NaCuSe [Cmcm, orthorhombic]; DFT (PBEsol); ε(0): 11.4
V3Zn [Pm-3n, cubic], using the V3Au cell parameters; WC; DOS near EF (about ±0.2 eV): 1.642 states/eV per atom; spin polarisation in the vicinity of the Fermi level: -1.42 %; maximum site-projected spin moment: 0.346 Bohr magnetons
SnPb3F4Br4 [Cm, monoclinic], +1.6% [010] uniaxial strain; rVV10; ΔE vs. the undeformed cell: 1.085 meV atom⁻¹; axial stress under uniaxial loading (tensile positive): 0.808 GPa
SrCu2O2 [I41/amd, tetragonal], uniaxial [001] strain of +2%, laterally clamped; r2SCAN meta-GGA; average nearest-neighbor distance ⟨dNN⟩: 1.976 angstrom; shortest Sr–neighbor distance in the first coordination shell: 2.508 angstrom; longest Sr–X distance (X = first-shell neighbor): 2.729 angstrom